First-principles data

K₂CaBr₄ (C2/m), (100) surface plane, film thickness 12.2 Å | DFT (PBEsol) | theoretical E_gap 4.29 eV
CaMnNiP₂ (I4̄m2), (100) surface plane, film thickness 7.5 Å | DFT (PBEsol) | mean NN distance 2.345 angstrom | separation of the film's two opposite outermost atomic planes 5.871 angstrom | shortest interatomic distance 2.145 angstrom
TaSiP, thin (100)-oriented layer, ~8 Å thick, indexed on the ordered crystal's axes, outermost Ta replaced by V | hybrid DFT (HSE06) | density of electronic states g(E) within roughly 0.2 eV on either side of the Fermi level 0.240 states/eV per atom | spin polarization around the Fermi energy -45.63 % | maximum spin magnetic moment on a single atom 1.489 μ_B
NaLiSeO₄ (I4̄), (100) surface plane, film thickness 10.5 Å | HSEsol | ionisation energy 8.71 eV
V₂MoO₆ (P4₂/mnm), (001) surface plane, film thickness 4.1 Å | hybrid DFT (HSE06) | work function 4.19 eV
ScIrCoGa (F4̄3m) | DFT (r2SCAN) | formation energy per atom -0.63 eV/atom
La₃Co₃Bi (P6₃/m) | DFT (r2SCAN) | density of electronic states g(E) within roughly 0.4 eV on either side of the Fermi level 0.952 states/eV per atom | spin polarization around the Fermi energy -46.17 % | maximum spin magnetic moment on a single atom 1.669 μ_B
Ti₈GaC₄ (C2/m), Ta incorporated on the Ti sublattice (TaTi) (site 2 of 2), substitution level 1/16 | HSEsol+SOC | density of electronic states g(E) within roughly 0.4 eV on either side of the Fermi level 0.395 states/eV per atom
FePd₄Co₃Pt (Cm) | DFT (PBEsol) | density of electronic states g(E) within roughly 0.4 eV on either side of the Fermi level 1.031 states/eV per atom | spin polarization around the Fermi energy -64.18 % | maximum spin magnetic moment on a single atom 3.075 μ_B | ΔE_mix vs. C2/m FePd₄Pt₄ and C2/m FePd₄Co₄ -4.375 meV atom⁻¹
Zr₆In₂N (Fm3̄m), O incorporated on the N sublattice (ON), substitution level 1/4 | DFT (LDA) | substitutional energy -1.96 eV
Mn2CoPd2Ni3 (Pmm2), neutral Ni vacancy (next to 4 Mn, 2 Ni and 6 Pd), 32-atom cell, from the pure elements | SevenNet-l3i5 (machine-learned potential) | E_f 0.59 eV
ZrTi₂Fe₂Cu (I4mm) | DFT (r2SCAN) | formation energy per atom -0.09 eV/atom
Ag3AuSe2 (R32), (10-10) surface, 4.2 Å film | DFT (PBEsol) | surface energy γ 0.23 J/m2
Ag₆BiAsO₈ (R3) | vdW-DF3-opt2 (remark: doubtful: it includes the strain energy of another functional's geometry) | ΔE_mix vs. R3c Ag₃AsO₄ and R3c Ag₃BiO₄ 52.34 meV atom⁻¹
RuIr₃ (P4/mmm), (110) surface plane, film thickness 5.7 Å | DFT (PBEsol) | surface energy γ 3.42 J/m2
Si4CGe3 (P3m1), (11-20) surface, 3.7 Å film | rev-vdW-DF2 (remark: doubtful: it includes the strain energy of another functional's geometry) | surface energy γ 0.67 J/m2
Cs₂Rb₂K₄Pd₃PtTe₈ (P1) | MACE-MPA-0 (machine-learned potential) | Hill shear modulus 7.40 GPa | aggregate Young's modulus Y (VRH) 19.91 GPa | highest Γ-point phonon frequency of the simulation cell 177.3 1/cm | ΔE_mix vs. C2 CsRbK₂Pt₂Te₄ and C2 CsRbK₂Pd₂Te₄ -0.913 meV atom⁻¹ | polycrystalline Poisson's ratio ν (Hill average) 0.345 | v_L (polycrystal) 2.535 km s⁻¹
BaIr₂As₂ (I4/mmm) | DFT (r2SCAN) | average volume per atom 21.5 Å³ per atom
NbW₄ (C2/m) | hybrid DFT (HSE06) (remark: doubtful: it includes the strain energy of another functional's geometry) | formation energy per atom -0.05 eV/atom
PdAu2Sn6 (C2/m) | hybrid DFT (HSE06) | density of electronic states g(E) within roughly 0.2 eV on either side of the Fermi level 0.337 states/eV per atom
Y₃Pt₂Ni (P4/mmm), (101) surface plane, film thickness 13.0 Å | hybrid DFT (HSE06) | theoretical E_gap 0.00 eV
HfTi₃Mn₂ (P4/mmm), (101) surface plane, film thickness 8.6 Å | PET-OMat-S (machine-learned potential) | surface energy γ 1.87 J/m2
NaCuZr₂F₁₁ (P1̄), neutral missing F atom (VF) (site 5 of 6), 30 atoms per supercell | r²SCAN0 | theoretical E_LUMO − E_HOMO 0.681 eV | total magnetization of the cell 1 μ_B | maximum spin magnetic moment on a single atom 0.490 μ_B
TaMoFe₄, thin (101̄0)-oriented layer, t ≈ 8 Å, outermost Fe atoms replaced with Co | DFT (PBEsol) | magnetic moment 0.51 μB/atom
Sc₆RuGa₂ (P6̄2m) | HSE12 | theoretical E_gap 0.00 eV
Y₂ZnAl (Fm3̄m), (110) surface plane, film thickness 10.0 Å | mBEEF | density of electronic states g(E) within roughly 0.2 eV on either side of the Fermi level 0.827 states/eV per atom
SrPd2Sb2 (P4/nmm), (100) surface, 13.9 Å film | DFT (PBEsol) | work function 4.08 eV
Ag₂ZnIn (I4/mmm), Cu incorporated on the Ag sublattice (CuAg), substitution level 1/16 | DFT (PBEsol) | substitutional energy 0.22 eV
SrMgPdAg (R3m), (112̄0) surface plane, film thickness 4.6 Å | DFT (PBEsol) | density of electronic states g(E) within roughly 0.2 eV on either side of the Fermi level 0.394 states/eV per atom
MgCdZnSe₃ (P3m1) | PET-OMAD-S (machine-learned potential) | average volume per atom 25.5 Å³ per atom
TiWNiCu (P4mm), Fe substituting for Cu, 1 in 8 | DFT (r2SCAN) | cell parameter a 2.670 angstrom | lattice parameter c 7.540 angstrom | mean dopant-site bond length (CN = 12) 2.682 angstrom | volume change per atom -0.223 %
MgNbPd₆ (P4/mmm) | DFT (r2SCAN) | density of electronic states g(E) within roughly 0.4 eV on either side of the Fermi level 0.488 states/eV per atom